[r2SCAN + SOC] NaCuO [I4/mmm]: energy separation of the spin-split valence bands = 0.00 meV, spin-splitting parameter α of the valence band = 0.00 eV Å, SOC-induced conduction-band spin splitting = 0.00 meV, SOC-induced spin-splitting parameter α (conduction band) = 0.00 eV Å
[r2SCAN + SOC] Ba2ZrS4 [Pnma]: energy separation of the spin-split valence bands = 0.00 meV, spin-splitting parameter α of the valence band = 0.00 eV Å, SOC-induced conduction-band spin splitting = 0.00 meV, SOC-induced spin-splitting parameter α (conduction band) = 0.00 eV Å
[r2SCAN + SOC] potassium tetrasulfide [I-42d]: energy separation of the spin-split valence bands = 0.00 meV, SOC-induced conduction-band spin splitting = 3 meV
[r2SCAN + SOC] CsKGa2Br8 [R-3]: energy separation of the spin-split valence bands = 0.00 meV, spin-splitting parameter α of the valence band = 0.00 eV Å, SOC-induced conduction-band spin splitting = 0.00 meV, SOC-induced spin-splitting parameter α (conduction band) = 0.00 eV Å